First-principles data

Q: What does LC-ωPBE-D3(BJ)/SMD//B3LYP-D4 give for Si–N bond cleavage by aqueous H2PO4⁻ in the silicon nitride cluster model Si(NH2)3-NHSiH3 (3 further explicit waters, etchant at 1 mol/L, associative path) (remark: this method missed its lab check; the change with temperature is unreliable; probably overstates the barrier, as another protonated group would leave first; ωB97M-V's Si-N barriers are far below those from measured etch rates)?
A: The log10(k_Eyring/s⁻¹) per bond at 80 °C with 1 mol/L etchant is 5.2 and the log10(k_Eyring/s⁻¹) per bond at 160 °C with 1 mol/L etchant is 6.7.

Q: What does ωB97M-V/C-PCM//B3LYP-D4 give for Si–O bond cleavage in Si(OH)3-OTi(OH)3 (titanium silicate cluster model) by OH⁻ in aqueous solution (3 further explicit waters, etchant at 1 mol/L, associative path) (remark: this method missed its lab check; the change with temperature is unreliable; the metal has fewer neighbors than in many solids, so may react far more easily than its film; the metal may hold too few waters; forms with a further bridge, which can be much lower, were left out)?
A: The log10(k_Eyring/s⁻¹) per bond at 80 °C with 1 mol/L etchant is -0.2.

Q: What does r²SCAN-D4/SMD//B3LYP-D4 give for the cleavage of the Si(OH)-Si backbond by OH⁻ in water at a corner of the H-capped Si10 cage model of Si(111) (3 further explicit waters, etchant at 1 mol/L, direct path with no adduct) (remark: this method missed its lab check; the change with temperature is unreliable; a lower path may exist)?
A: The log10(k_Eyring/s⁻¹) per bond at 80 °C with 1 mol/L etchant is 0.3.

Q: What does r²SCAN-D4/SMD//B3LYP-D4 give for aqueous Si–N bond hydrolysis in the silicon nitride model cluster Si(NH2)3-NH2 with assistance from H2PO4⁻ (3 further explicit waters, etchant at 1 mol/L, associative path) (remark: this method missed its lab check; the change with temperature is unreliable; ωB97M-V's Si-N barriers are far below those from measured etch rates)?
A: The log10(k_Eyring/s⁻¹) per bond at 80 °C with 1 mol/L etchant is 1.6 and the log10(k_Eyring/s⁻¹) per bond at 160 °C with 1 mol/L etchant is 3.7.

Task: estimate the ωB97M-V/C-PCM//B3LYP-D4 result for the neutral aqueous hydrolysis of SiCl(OH)2-Cl at the Si–Cl bond (3 further explicit waters, in pure water, associative path) (remark: this method missed its lab check; the change with temperature is unreliable).
Answer: common logarithm of the transition-state theory (TST) rate per bond per second in pure water at 80 °C 6.4 and common logarithm of the transition-state theory (TST) rate per bond per second in pure water at 160 °C 6.1

Task: estimate the ωB97M-V/C-PCM//B3LYP-D4 result for the aqueous cleavage of the Si-Si bond of SiH2(OH)-SiH2CH3 (a cluster model of carbon-doped silicon) by OH⁻ (3 further explicit waters, etchant at 1 mol/L, associative path) (remark: this method missed its lab check; the change with temperature is unreliable).
Answer: log10(k_Eyring/s⁻¹) per bond at 80 °C with 1 mol/L etchant 5.4

Q: What does LC-ωPBE-D3(BJ)/SMD//B3LYP-D4 give for the aqueous cleavage of the B-N bond of B(OH)2-NHSiH3 (a cluster model of SiBN) by OH⁻ (3 further explicit waters, etchant at 1 mol/L, associative path) (remark: this method missed its lab check; the change with temperature is unreliable)?
A: The log10(k_Eyring/s⁻¹) per bond at 80 °C with 1 mol/L etchant is 2.3.

Q: What does r²SCAN-D4/SMD//B3LYP-D4 give for H2SO4 attack on a Si(OSiH3)F2-OSiH3 cluster representing SiO2 with Si–O bond rupture in aqueous medium (3 further explicit waters, etchant at 1 mol/L, its parts already together, associative path) (remark: this method missed its lab check; the change with temperature is unreliable)?
A: The common logarithm of the transition-state theory (TST) rate per bond per second with 1 molar pre-associated etchant at 80 °C is 0.9 and the common logarithm of the transition-state theory (TST) rate per bond per second with 1 molar pre-associated etchant at 160 °C is 1.2.